[HSE06] WZn₂MgO₆ [R3, no. 146]: calculated maximum bandgap in the neighbourhood of the Fermi energy = 4.183 eV, calculated energy gap between occupied and unoccupied states = 4.183 eV
[PBEsol] RhZr₄Ge(100) slab [I422, no. 97], t_film = 6.5 Å: γ_surf = 2.1 J/m2
[LDA] PH₄I [P4/nmm, no. 129], atomically thin sheet, number of layers: 1: E_vac − E_CBM = 2.5 eV
[LDA] AlCuIrRu(110) slab [P4mm, no. 99], t_film = 10.1 Å: work function = 4.9 eV
[N12] Ta₂Zr [Fd3̄m, no. 227], V_Ta⁰, 24-atom supercell, Ta-rich conditions (remark: doubtful: it includes the strain energy of another functional's geometry): ΔE_f = 2.1 eV
[r2SCAN+SOC] Ga3Al5N7As [Cm]: near-Fermi-level density of states (DOS, window half-width ≈ 0.4 eV) = 0.026 states/eV per atom
[r2SCAN] ditantalum silicide (Ta₂Si) [I4/mcm, no. 140], Re_Si, 1 out of 8: near-Fermi-level density of states (DOS, window half-width ≈ 0.4 eV) = 0.607 states/eV per atom
[r2SCAN] CoMnO₄ [Imma, no. 74], Cr_Mn, 1 out of 4: cell length a = 5.587 Å, b lattice parameter = 5.707 Å, cell length c = 7.908 Å, mean distance between the dopant and its 6 nearest neighbours = 1.912 Å, per-atom volume change ΔV/V_0 = 0.542 %
[PBEsol] A15 W₃Si [Pm3̄n, no. 223], Hᵢ⁰, 32-atom supercell, Si-rich conditions: ΔE_f = 1.2 eV
[HSE06] Be₂SrP₂ [I4/mmm, no. 139], P_Be⁰, 25-atom supercell, referenced to the pure elements (remark: doubtful: it includes the strain energy of another functional's geometry): ΔE_f = 4.1 eV
[PBEsol] TaNbAs4 [P1]: bulk modulus K = 142 GPa
[HSE06] orthorhombic CaVO3 [Pnma], (100) surface, 10.6 Å film: net magnetic moment μ = 0.2 μB/atom
[HISS] BiSc₅(010) slab [Cmmm, no. 65], t_film = 20.9 Å: calculated E_gap = 0.0 eV
[EAM (force field)] Co5Ni4Cu3 [Cm]: Hill shear modulus = 67.69 GPa, Hill-averaged Young's modulus = 177.9 GPa, Poisson's ratio (Hill) = 0.314, aggregate compressional wave velocity V_P = 5.310 km s⁻¹, transverse elastic wave velocity in the polycrystal = 2.766 km s⁻¹, elastic Debye temperature θ_D = 411.1 K
[r2SCAN] Sc₂AsTe [P6₃/mmc, no. 194], V_Sc⁰, 32-atom supercell, referenced to the pure elements: ΔE_f = 2.5 eV
[WC] GaCo₃Ti₂ [P3̄m1, no. 164]: near-Fermi-level density of states (DOS, window half-width ≈ 0.4 eV) = 0.657 states/eV per atom, near-E_F spin polarization = 32.34 %, largest on-site spin moment = 0.825 μ_B
[r2SCAN] Hf₅Si₃ [P6₃/mcm, no. 193]: cell length a = 7.861 Å, cell length c = 5.481 Å [lab value: a = 7.89, c = 5.55 Å (Mn5Si3 type)]
[HSE06] BeK₄P₂ [R3̄m, no. 166]: calculated E_gap = 1.8 eV
[PBEsol] Pd₃Co₄(100) slab [Immm, no. 71], t_film = 5.2 Å: γ_surf = 2.2 J/m2
[SOGGA11-X] ZnCdMgSe₃ [Imm2, no. 44]: calculated E_gap = 4.1 eV
[PBEsol] NbRuO₄(110) slab [I4₁md, no. 109], t_film = 4.8 Å: γ_surf = 1.3 J/m2
[PBEsol] Au₄Ni(110) slab [I4/m, no. 87], t_film = 13.4 Å: work function = 5.2 eV
[HLE17] Mo₄Zr₄CN₇ [Pm, no. 6], V_N⁰ (site 1 of 7), 32 atoms/cell: near-Fermi-level density of states (DOS, window half-width ≈ 0.4 eV) = 0.444 states/eV per atom
[HSE06] Nb3Co [Pm-3n], neutral Co-on-Nb antisite, 32-atom cell, Nb-rich (remark: doubtful: it includes the strain energy of another functional's geometry): ΔE_f = 1.0 eV